Calculated properties

At the r2SCAN0 level, In₃AlPAs₃ (R3m, #160) shows a volume per atom of 26 Å³/atom.

At the SOGGA level, CsLuInF₇ (Amm2, #38) shows an average electron effective mass of 0.58 m0.

According to r²SCAN, Co₂Ge₂STe₃ (R3m, #160) (remark: doubtful: two programs disagree under PBEsol) has a lattice parameter c of 44.80 Å.

At the vdW-DF-cx level, Mg₂SeTe (R3m, #160) (-2.4% biaxial strain in the (0001) plane) shows a calculated lowest direct bandgap of 1.764 eV.

At the PBEsol level, PdAu₃ (Pmm2, #25) shows a resistivity ρ at 300 K of 3 μΩ-cm.

According to vdW-DF3-opt2, TiV3 (P4/nmm) has a volume per atom of 14 Å³/atom.

According to r²SCAN, BaPdCuGa (R3m) (-1.5% biaxial strain in the (0001) plane) has a softest optical mode frequency at q = 0 (negative if unstable) of 49.57 cm^-1.

At the optB88-vdW level, CsCl-type LaAg shows an average DOS within approximately ±0.2 eV of the Fermi level of 1.073 states/eV per atom and an average vF of 4.521 10⁵ m/s.

According to MACE-MPA-0+D3(BJ) (machine-learned potential), AlZn₂SbSO₅ (P1, #1) (remark: without LO-TO splitting) has a highest-frequency Γ mode without LO–TO splitting of 668 cm^-1.

According to SCAN, Ni₃B (R3̄c, #167) has an average DOS within approximately ±0.2 eV of the Fermi level of 0.413 states/eV per atom.

According to HISS, MgInCu₄ (F4̄3m, #216) has a volume per atom of 15 Å³/atom.

According to r²SCAN, Sc₂Au₂C (R3̄m, #166) has an average DOS within approximately ±0.2 eV of the Fermi level of 0.212 states/eV per atom, a Drude plasma energy ħω_p averaged over directions of 3.227 eV, a bare in-plane plasma frequency ωp,ab of 3.464 eV, a Drude plasma energy ħω_p along the c axis of 2.690 eV, an orientation-averaged ρλ product of 29.44 10⁻¹⁶ Ω m² and an ab-plane ρ × λ of 28.54 10⁻¹⁶ Ω m².